DFT results

The point defect In$_\text{Si}$ in beta-silicon nitride was studied in DD-RSH-CAM (remark: a lower state may be missing; this method missed its lab check on levels), where its ZPL energy for electron capture by the 0 charge state equals 5.53 eV, its relaxation energy E$_{rel}$ (electron capture, initial charge 0) equals 0.97 eV, its mean phonon energy ħω for electron capture at q = 0 equals 87 meV, its lower-bound Huang-Rhys factor for capture of an electron by the defect with charge 0 equals 11.2, its classical barrier height E$_b$ for radiationless electron capture at defect charge 0 equals 5.34 eV and its PL peak position for radiative electron capture by the 0 charge state equals 4.55 eV.
Within DD-RSH-CAM, the point defect K$_\text{i}$ in h-boron nitride (P6$_3$/mmc) (remark: a lower state may be missing; this method missed its lab check on levels) is found to have a zero-phonon line for hole capture in charge state 0 of 5.93 eV, a reorganization energy for hole capture by the q = 0 defect of 0.63 eV, an average phonon energy ⟨ħω⟩ for hole trapping at a defect of charge 0 of 93 meV, a crossing-point barrier for nonradiative multiphonon hole capture by the center in charge state 0 of 11.05 eV, a PL peak position for radiative hole capture by the 0 charge state of 5.29 eV and an emission bandwidth at 300 K for hole capture by a center of charge 0 of 0.59 eV.
Within HSE06 hybrid DFT, the point defect Ta$_\text{i}$ in 4H-silicon carbide (remark: a lower state may be missing; this method missed its lab check on levels) is found to have a zero-phonon line for hole capture in charge state +1 of 1.66 eV, a reorganization energy for hole capture by the q = +1 defect of 0.32 eV, an average phonon energy ⟨ħω⟩ for hole trapping at a defect of charge +1 of 89 meV, a lower limit of the Huang-Rhys parameter for hole capture at q = +1 of 3.6, a crossing-point barrier for nonradiative multiphonon hole capture by the center in charge state +1 of 1.41 eV and a PL peak position for radiative hole capture by the +1 charge state of 1.34 eV.
The point defect Ir$_\text{Al}$ in wurtzite aluminum nitride was studied in DD-RSH-CAM, where its zero-phonon line for hole capture in charge state -1 equals 3.60 eV, its reorganization energy for hole capture by the q = -1 defect equals 0.88 eV, its average phonon energy ⟨ħω⟩ for hole trapping at a defect of charge -1 equals 70 meV, its lower limit of the Huang-Rhys parameter for hole capture at q = -1 equals 12.5, its crossing-point barrier for nonradiative multiphonon hole capture by the center in charge state -1 equals 2.11 eV and its PL peak position for radiative hole capture by the -1 charge state equals 2.72 eV.
Within HSE06 hybrid DFT, the point defect Nb$_\text{Ga}$ in monoclinic gallium oxide (4i Wyckoff site, 6 O neighbours, mean distance 2.00 Å) (remark: a lower state may be missing) is found to have a zero-phonon line for hole capture in charge state +1 of 3.03 eV, a reorganization energy for hole capture by the q = +1 defect of 1.04 eV, an average phonon energy ⟨ħω⟩ for hole trapping at a defect of charge +1 of 75 meV, a lower limit of the Huang-Rhys parameter for hole capture at q = +1 of 13.8, a crossing-point barrier for nonradiative multiphonon hole capture by the center in charge state +1 of 0.95 eV and a PL peak position for radiative hole capture by the +1 charge state of 1.99 eV.
The point defect P$_\text{Hf}$ in ordered Hf$_{0.5}$Zr$_{0.5}$O$_2$ (P2$_1$) (ordered phase of the alloy) was studied in r²SCAN with HSE06 band edges (remark: this method missed its lab check on levels), where its zero-phonon line for hole capture in charge state -1 equals 2.97 eV, its reorganization energy for hole capture by the q = -1 defect equals 1.24 eV, its average phonon energy ⟨ħω⟩ for hole trapping at a defect of charge -1 equals 72 meV, its lower limit of the Huang-Rhys parameter for hole capture at q = -1 equals 17.3, its crossing-point barrier for nonradiative multiphonon hole capture by the center in charge state -1 equals 0.60 eV and its emission bandwidth at 300 K for hole capture by a center of charge -1 equals 0.75 eV.
The point defect Ti$_\text{i}$ in zincblende boron phosphide (F$\bar{4}$3m) was studied in r²SCAN with HSE06 band edges (remark: a lower state may be missing), where its ZPL energy for electron capture by the +2 charge state equals 1.54 eV, its relaxation energy E$_{rel}$ (electron capture, initial charge +2) equals 0.08 eV, its mean phonon energy ħω for electron capture at q = +2 equals 65 meV, its lower-bound Huang-Rhys factor for capture of an electron by the defect with charge +2 equals 1.2, its classical barrier height E$_b$ for radiationless electron capture at defect charge +2 equals 6.90 eV and its spectral width of the emission at T = 300 K (e⁻ capture, initial q = +2) equals 0.18 eV.
The point defect Re$_\text{Zr}$ in ZrO$_2$ (zirconia) (Pca2$_1$) was studied in HSE06 hybrid DFT, where its zero-phonon line for hole capture in charge state 0 equals 2.96 eV, its reorganization energy for hole capture by the q = 0 defect equals 1.22 eV, its average phonon energy ⟨ħω⟩ for hole trapping at a defect of charge 0 equals 68 meV, its lower limit of the Huang-Rhys parameter for hole capture at q = 0 equals 18.0, its crossing-point barrier for nonradiative multiphonon hole capture by the center in charge state 0 equals 0.62 eV and its PL peak position for radiative hole capture by the 0 charge state equals 1.74 eV.
Within r²SCAN with HSE06 band edges, Si on N's site in ScAl7N8 (Cm) (an ordered alloy, on the 2a site with 4 Al neighbours at a mean 1.94 Å) (remark: this method missed its lab check on levels) is found to have a zero-phonon line for hole capture in charge state -1 of 2.87 eV, a reorganization energy for hole capture by the q = -1 defect of 0.68 eV, an average phonon energy ⟨ħω⟩ for hole trapping at a defect of charge -1 of 69 meV, a lower limit of the Huang-Rhys parameter for hole capture at q = -1 of 9.8, a crossing-point barrier for nonradiative multiphonon hole capture by the center in charge state -1 of 1.79 eV and an emission bandwidth at 300 K for hole capture by a center of charge -1 of 0.55 eV.
Within DD-RSH-CAM, the point defect As$_\text{Ce}$ in fluorite ceria (remark: this method missed its lab check on levels) is found to have a zero-phonon line for hole capture in charge state 0 of 3.41 eV, a reorganization energy for hole capture by the q = 0 defect of 1.04 eV, an average phonon energy ⟨ħω⟩ for hole trapping at a defect of charge 0 of 65 meV, a lower limit of the Huang-Rhys parameter for hole capture at q = 0 of 16.0, a crossing-point barrier for nonradiative multiphonon hole capture by the center in charge state 0 of 1.34 eV and a PL peak position for radiative hole capture by the 0 charge state of 2.36 eV.
Within DD-RSH-CAM, the point defect Cu$_\text{i}$ in rocksalt magnesium oxide (remark: a lower state may be missing; this method missed its lab check on levels) is found to have a ZPL energy for electron capture by the +2 charge state of 5.47 eV, a relaxation energy E$_{rel}$ (electron capture, initial charge +2) of 1.60 eV, a mean phonon energy ħω for electron capture at q = +2 of 77 meV, a lower-bound Huang-Rhys factor for capture of an electron by the defect with charge +2 of 20.8, a classical barrier height E$_b$ for radiationless electron capture at defect charge +2 of 2.34 eV and a PL peak position for radiative electron capture by the +2 charge state of 3.87 eV.
Within HSE06 hybrid DFT, the point defect P$_\text{Al}$ in zincblende aluminum arsenide (F$\bar{4}$3m) is found to have a zero-phonon line for hole capture in charge state 0 of 1.24 eV, a reorganization energy for hole capture by the q = 0 defect of 0.23 eV, an average phonon energy ⟨ħω⟩ for hole trapping at a defect of charge 0 of 36 meV, a lower limit of the Huang-Rhys parameter for hole capture at q = 0 of 6.2, a crossing-point barrier for nonradiative multiphonon hole capture by the center in charge state 0 of 1.13 eV and a PL peak position for radiative hole capture by the 0 charge state of 1.01 eV.
The point defect Rh$_\text{Si}$ in Si$_2$ON$_2$ (disilicon dinitride oxide) (Cmc2$_1$) was studied in r²SCAN with HSE06 band edges, where its ZPL energy for electron capture by the 0 charge state equals 3.55 eV, its relaxation energy E$_{rel}$ (electron capture, initial charge 0) equals 0.91 eV, its mean phonon energy ħω for electron capture at q = 0 equals 82 meV, its classical barrier height E$_b$ for radiationless electron capture at defect charge 0 equals 1.93 eV and its spectral width of the emission at T = 300 K (e⁻ capture, initial q = 0) equals 0.67 eV.
The point defect Ta$_\text{Zn}$ in zincblende zinc telluride was studied in r²SCAN+rVV10 with HSE06 band edges (remark: a charge may not be stable), where its zero-phonon line for hole capture in charge state 0 equals 1.67 eV, its reorganization energy for hole capture by the q = 0 defect equals 0.23 eV, its average phonon energy ⟨ħω⟩ for hole trapping at a defect of charge 0 equals 16 meV, its lower limit of the Huang-Rhys parameter for hole capture at q = 0 equals 14.7, its crossing-point barrier for nonradiative multiphonon hole capture by the center in charge state 0 equals 2.18 eV and its emission bandwidth at 300 K for hole capture by a center of charge 0 equals 0.26 eV.
Within r²SCAN+rVV10 with HSE06 band edges, C on Mo's site in 2H-MoS2 (P63/mmc) is found to have a ZPL energy for electron capture by the 0 charge state of 0.89 eV, a relaxation energy E$_{rel}$ (electron capture, initial charge 0) of 0.07 eV and a spectral width of the emission at T = 300 K (e⁻ capture, initial q = 0) of 0.14 eV.
Within HSE06 hybrid DFT, the point defect In$_\text{Ta}$ in B-tantalum pentoxide is found to have a ZPL energy for electron capture by the -1 charge state of 3.50 eV, a relaxation energy E$_{rel}$ (electron capture, initial charge -1) of 1.69 eV, a mean phonon energy ħω for electron capture at q = -1 of 50 meV, a lower-bound Huang-Rhys factor for capture of an electron by the defect with charge -1 of 33.7, a classical barrier height E$_b$ for radiationless electron capture at defect charge -1 of 0.48 eV and a PL peak position for radiative electron capture by the -1 charge state of 1.81 eV.